Simulation summary

| Compound | Symmetry | Method | Largest site-resolved magnetic moment [μB] | Magnetization [T] | Magnitude of the spin polarisation P at the Fermi energy [%] | Energy by which FM order is favored over the best competing order [meV per magnetic atom] |
|---|---|---|---|---|---|---|
| uranium nickel silicide (UNiSi) | Pnma | r2SCAN meta-GGA | 1.39 | 0.00 | 0.00 | -16 |